Simulation summary

hcp titanium (10-11) surface, 6.6 Å slab
functional: hybrid DFT (HSE06)
work function φ: 3.64 eV
measured: Ti (hcp, P63/mmc): work function = 4.33 eV

Ti5MnPt6 (001) surface (No. 71), 17.6 Å slab
functional: DFT (PBEsol)
work function φ: 4.50 eV

MgHfPtZn (110) surface (No. 216), 9.1 Å slab
functional: r2SCAN+D3(BJ)+SOC
work function φ: 4.17 eV

Zr2WVC4 (11-20) surface (No. 160), 4.7 Å slab
functional: N12
work function φ: 3.50 eV

ZrWMoN2 (010) surface (No. 9), 7.8 Å slab
functional: TM
work function φ: 3.40 eV

Pd4Au2Cu5 (100) surface (No. 12), 12.8 Å slab
functional: hybrid DFT (HSE06)
work function φ: 4.68 eV

YGe3 (100) surface (No. 63), 4.0 Å slab
functional: DFT (r2SCAN)
remark: doubtful
work function φ: 4.17 eV

LaAgPb, slab model of the (11-20) surface, ca. 7 Å thick, outermost silver exchanged for copper
functional: DFT (r2SCAN)
work function φ: 3.75 eV